Computed values

formula & space group & case & theory & remark & isotropic component of the aluminum-27 hyperfine interaction [MHz] & ²⁷Al anisotropic hyperfine constant b (A∥ = a + 2b) [MHz] \\
\hline
wurtzite aluminum nitride & P6$_{3}$mc & beryllium-for-aluminum substitution complexed with the aluminum vacancy (Be$_\text{Al}$–V$_\text{Al}$), charge -1, spin 3/2, about Cs symmetry, nucleus: Al with 4 N at 1.87 to 1.89 Å, 5.02 Å from the atom with the most spin & DD-PBE0 on HSE06 geometries & a state with opposed spins is lower; the ground state is unsure; the isotropic part lacks core polarization & -8.12 & 0.43 \\